Computed values

MgGeAs₂O₈ [C2/m] was studied in GGA-PBEsol, where its static permittivity equals 10.1. Within SOGGA, In4GaP4Bi [Imm2] is found to have a density of states within about 0.2 eV of the Fermi level of 0.079 states/eV per atom. MgLaScZrO [Pmmm] was studied in MACE-MPA-0 (machine-learned potential), where its volume equals 21.1 Å³ per atom. Within MACE-MPA-0 (machine-learned potential), silver thioaluminate (AgAlS₂) [Pna2₁] is found to have an energy of formation of -0.77 eV per atom.